Calculated properties

r2SCAN meta-GGA run on As₇Pb₂Sb₇Y₁₂ [P-1, #2], small pair separation finished: d_min(Pb–Pb) = 4.085 angstrom
r2SCAN meta-GGA run on Ti4Nb4Mo7Pb [Imma], far pair finished: d_min(Pb–Pb) = 5.535 angstrom